DFT results

* amorphous TiSi2O6, one Xe atom, at one cell's bottleneck, in a ring of 3 Ti, 6 Si and 9 O atoms, centred 1.66 Å from the nearest atom of the undisturbed glass, closest contact Xe to Ti 2.81 Å, at the transition state: r²SCAN+rVV10 (remark: a learned potential made the glass) Xe Bader charge 0.10 e, Δr_max of the host atoms 1.58 Å, glass strain energy 1.77 eV